Q: What does PET-OMat-S (machine-learned potential) give for a (100)-oriented surface of Al3PAs2 (I-4m2) (film thickness 3.9 Å)?
A: The surface energy is 0.61 J/m2.

Task: estimate the SevenNet-l3i5 (machine-learned potential) result for a (001)-oriented surface of rock-salt BaO (film thickness 5.5 Å).
Answer: surface energy 0.24 J/m2

Q: What does PBE give for the (100) surface of SrCu2Ge2 (I4/mmm) (8.4 Å film) (remark: doubtful: it includes the strain energy of another functional's geometry)?
A: The surface energy is 0.93 J/m2.

Task: estimate the HSE06@PBE result for a (010)-oriented surface of Ge2BiSbTe5 (Cm) (film thickness 6.2 Å) (remark: doubtful: differences from other cells or methods may come from unequal k-meshes, smearings or other settings).
Answer: valence band maximum below the vacuum level 4.85 eV